compound	symmetry	system	theory	remark	result	experiment
Al₃BP₄	P-43m	-	hybrid DFT (HSE06)	-	theoretical Eg 1.9 eV	-
gallium antimonide GaSb	-	film, in (110) orientation,, about 9 Å thick, with Bi for the outermost Sb	hybrid DFT (HSE06)	-	ionisation energy 4.4 eV	-
γ-GaSe	R3m	isolated sheet, 4 layers	PBE0@PBE	doubtful	conduction band minimum below the vacuum level 3.5 eV	GaSe (phase not stated): electron affinity 3.35 eV
PbSO₃(010) surface	P2₁/m	8.0 Å film	DFT (PBE)	-	conduction band minimum below the vacuum level 3.4 eV	-
vanadium niobium oxide VNbO₄	P2₁/c	(010) facet, 4.7 Å film	r2SCAN+D3(BJ)	-	ionisation energy 5.5 eV	-
Ga₂SeS	-	As incorporated on the Se sublattice in a sheet, 1 in 8	DFT (PBE)	-	conduction band minimum below the vacuum level 5.5 eV	-
gallium aluminum phosphide Ga₂AlP₃	P3m1	(11-20) facet, 3.8 Å film	MS2	-	conduction band minimum below the vacuum level 3.7 eV	-
manganese cobalt arsenide MnCoAs	Pmm2	-	PET-OMat-S (machine-learned potential)	without LO-TO splitting	ω_max(Γ) 302 1/cm	-
zinc iodide ZnI₂	P4₂/nmc	-	r2SCAN+D3(BJ)	-	unit-cell edge length a 4.153 Å; cell length c 12.56 Å; crystal density 4.892 g cm⁻³; average distance from each atom to its closest neighbor 2.622 Å; average spacing between adjacent layers 6.281 Å	a = 4.338, c = 11.788 Å (HgI2 type (C13), tetragonal, 298 K); ZnI2 (hexagonal): density 4.74 g/cm³
CuZnAl4	I422	(100) surface, 9.1 Å film	PBE+D3(BJ)	-	E_vac − EF 4.2 eV	-
Al5InGa2P2As6	Pm	-	DFT (r2SCAN)	doubtful: it includes the strain energy of another functional's geometry	energy of mixing ΔE_mix (reference states: In₃GaPAs₃ and Al₃GaPAs₃, both in space group Pm) 3.865 meV per atom	-
corundum-type In2O3	R-3c	Cd substituting for In, 1 in 12	DFT (PBEsol)	-	net magnetic moment of the simulation cell (spin only) 1 μ_B; largest single-site spin moment (m_max) 0.135 μ_B	-
W₃NbS₄Se₄	Cm	-	GFN1-xTB (tight binding)	-	DOS near EF (about ±0.4 eV) 0.339 states/eV per atom	-
Bi₄S₅Te	C2/m	-	PET-OMat-S+D3(BJ) (machine-learned potential)	-	ΔEf -0.4 eV atom⁻¹	-
Mg₄K₄SbAs₃	I4mm	-	DFT (PBEsol)	-	Hill shear modulus 17.74 GPa; Hill-averaged Young's modulus 43.67 GPa; maximum zone-centre phonon frequency ω_max of the modelled cell 307.8 1/cm; energy of mixing ΔE_mix (reference states: KMgAs and KMgSb, both in space group P4/nmm) 8.441 meV per atom; ν (Hill average) 0.231; longitudinal acoustic velocity (polycrystalline average) 4.115 km s⁻¹	-
silver aluminum gallium sulfide Ag₂AlGaS₄	I-4	neutral vacant Ga site, 32-atom cell	DFT (LDA)	doubtful: the moment doesn't fit the electron count, so bands are partly filled on this k-mesh	net magnetic moment of the simulation cell (spin only) 2.208 μ_B; largest single-site spin moment (m_max) 0.277 μ_B	-